Simulation summary

Re2FePd in P-6m2 by r2SCAN meta-GGA => theoretical density 15.88 g/cm^3, decomposition energy ΔEd (compound minus competing phases) 219 meV atom⁻¹, E_coh per atom 5.81 eV per atom, Fermi-level density of states 0.86 per eV per atom
Mn-Fe compound Mn₄Fe₅ in I4/mmm by r2SCAN meta-GGA => theoretical density 7.24 g/cm^3, decomposition energy ΔEd (compound minus competing phases) 32 meV atom⁻¹, E_coh per atom 3.99 eV per atom, Fermi-level density of states 0.70 per eV per atom
gold chromium fluoride (AuCrF₃) in P1 by r2SCAN+U => theoretical density 7.71 g/cm^3, decomposition energy ΔEd (compound minus competing phases) 67 meV atom⁻¹, Fermi-level density of states 0.07 per eV per atom
MoO₆Si₂ in C2/m by r2SCAN+rVV10 => theoretical density 3.74 g/cm^3, decomposition energy ΔEd (compound minus competing phases) 104 meV atom⁻¹, E_coh per atom 6.29 eV per atom